Calculated properties

berlinite (AlPO4) (space group P3121), +3% uniaxial strain along [11-20] by DFT (LDA) -> strain-induced change in total energy 1.786 meV/atom, stress along the uniaxial loading direction (positive for tension) 1.540 GPa
GeSi3O8 (space group Pmmm), +1.6% biaxial strain in the (001) plane by DFT-PBEsol -> unit-cell parameter a 2.778 Å, b 6.100 Å, lattice constant c 6.005 Å, ρ 4.650 g/cm³, mean nearest-neighbour (NN) spacing 1.808 Å, shortest O–neighbor distance in the first coordination shell 1.782 Å